1. Ga3P3H2 (space group R3m), sheet, 1 layer: PBE+D3(BJ) (remark: doubtful) electron affinity 2.18 eV
2. trigonal As3Cl3Mn2P2 (space group P31m, No. 157): rev-vdW-DF2 energy of formation -0.32 eV/atom
3. 3R-S2W (space group R3m, No. 160): PBE+D3(BJ) energy of formation -0.96 eV/atom; vs observed: S2W (C7, P63/mmc): formation enthalpy -259.4 kJ/mol, or -0.8962 eV/atom (298.15 K)
4. cubic Ag3AsS4 (space group P-43m, No. 215), Bi(As), 1 in 4: r²SCAN lattice constant a 5.713 Å, mean distance from the doped site to its 4 nearest neighbours 2.570 Å, change in volume per atom 2.588 %
5. rhombohedral C2Ge3Si3 (space group R3m, No. 160), Sb(Si) (next to 3 C and 1 Si), 1 in 12: LDA density of states within about 0.4 eV of the Fermi level 0.151 states/eV per atom
6. monoclinic As5Ga3In2 (space group Cm, No. 8), Si(In) (site 1 of 2), 1 in 6: GGA-PBEsol (remark: doubtful) substitution energy 0.53 eV
7. trigonal BrClCuLi (space group P3m1, No. 156), (11-20) slab, 7.8 Å film: GGA-PBE (remark: doubtful: it includes the strain energy of another functional's geometry) surface energy 0.04 J/m2
8. orthorhombic O4SiSn (space group Pmn2_1, No. 31): GGA-PBE volume 10.3 Å³/atom
9. S2TiV, (010) thin film, about 12 Å thick (on the ordered crystal's own axes): GGA-PBEsol work function 2.99 eV
10. trigonal PtSeTe (space group P3m1, No. 156), (11-20) slab, 3.9 Å film: GGA-PBEsol density of states within about 0.2 eV of the Fermi level 0.470 states/eV per atom
11. AsIn, (110) thin film, about 9 Å thick, with Sb for the outermost As: PBE0@PBE calculated band gap 1.86 eV
12. monoclinic AlO4Ta (space group C2/m, No. 12), (110) slab, 7.2 Å film: HSE06@PBE calculated smallest direct gap 5.923 eV
13. trigonal AlAs4In4N2Sc (space group P3m1, No. 156): PBE+rVV10L (remark: doubtful: it includes the strain energy of another functional's geometry) energy of formation -0.19 eV/atom
14. monoclinic OSb2Te2 (space group C2/m, No. 12), nanosheet, 1 layer: PBE+D3(BJ) ionization energy 4.54 eV
15. trigonal CdTe2Zn (space group P3m1, No. 156), (11-20) slab, 4.5 Å film: PBE+D3(BJ) electron affinity 2.82 eV
16. cubic AlN (space group F-43m, No. 216), (110) slab, 14.0 Å film: PBE0@PBE calculated band gap 4.63 eV; vs observed: bulk AlN (zincblende, F-43m): band gap 5.34 eV
17. trigonal HfS8Ti2Zr (space group P3m1, No. 156), H(i)×, 36-atom cell: PBE+D3(BJ) largest shift of a host atom 0.194 Å
18. antifluorite Li2Se (space group Fm-3m), (110) surface, 17.0 Å film: HSE06@PBE calculated smallest direct gap 3.939 eV
19. hexagonal AgAl3 (space group P-6m2, No. 187): r²SCAN volume 16.3 Å³/atom
20. SnGe3 (space group P3m1), (11-20) surface, 4.2 Å film, hydrogen-capped: GGA-PBE distance between the film's outermost nuclei other than H 2.171 Å, shortest distance between two atoms other than H 2.459 Å
21. trigonal MoO2V (space group P-3m1, No. 164), Mn(Mo), 11.1% Mn: GGA-PBE (remark: doubtful) change in volume per atom -0.541 %
22. rhombohedral GeSb2Se4 (space group R3m, No. 160): rev-vdW-DF2 lattice constant a 4.023 Å, lattice constant c 39.01 Å, density 5.757 g/cm³, mean distance to the nearest neighbour 2.792 Å, mean spacing of the layers 13.00 Å
23. cubic AlIn3N4 (space group P-43m, No. 215): GGA-PBEsol volume 14.1 Å³/atom
24. PbSnS3 (space group R3m), under +0.8% of biaxial strain in the (0001) plane (on the ordered crystal's own axes): rev-vdW-DF2 lattice constant a 3.858 Å, lattice constant c 28.44 Å
25. R8 Si (space group R-3), (10-11) surface, 19.8 Å film, hydrogen-capped: GGA-PBE surface energy relative to the bulk and H2 molecules 0.112 J/m²
26. In2AlP2As (space group P3m1): GGA-PBE lattice constant a 4.158 Å, lattice constant c 10.16 Å
27. tetragonal AlBP2 (space group P-4m2, No. 115), V(B)×, 32-atom cell: GGA-PBEsol (remark: doubtful: the moment doesn't fit the electron count, so bands are partly filled on this k-mesh) net spin moment of the cell 0.774 μB, largest spin moment on one atom 0.058 μB
28. SnSi4GeC4 (space group Cm): PET-OMAD-S (machine-learned potential) longitudinal speed of sound in a polycrystal 8.173 km/s, transverse speed of sound in a polycrystal 4.870 km/s, elastic Debye temperature 682.4 K
29. YTiGe (space group P4/nmm): GGA-PBEsol density of states within about 0.2 eV of the Fermi level 1.062 states/eV per atom
30. rhombohedral LiNaO6Ta2 (space group R3, No. 146): PBE0@PBE calculated band gap 5.88 eV
31. ilmenite-type O3TiZn (space group R-3, No. 148), (0001) slab, 9.2 Å film: HSE06 ionization energy 7.56 eV
32. LiMgPtSn (space group F-43m): TPSS density of states within about 0.4 eV of the Fermi level 0.258 states/eV per atom